Computed values

r2SCAN meta-GGA predicts that Hf$_{2}$ThN$_{4}$ (No. 62) has a bulk modulus of 211 GPa.
r2SCAN+rVV10 predicts that Cs2AsTe3 (P21/c) has an energy of formation of -0.77 eV per atom.
r2SCANh predicts that MoZn$_{8}$Ag$_{16}$Si$_{7}$O$_{32}$ (No. 1) has an energy of formation of -1.56 eV per atom.
r2SCAN+rVV10 gives β-GaS (P63/mmc) a density of 3.93 g/cm³, an energy above competing phases of -91 meV/atom and a cohesive energy of 3.83 eV/atom. In experiments on it, the density is 3.86 g/cm³ (hexagonal (lamellar)).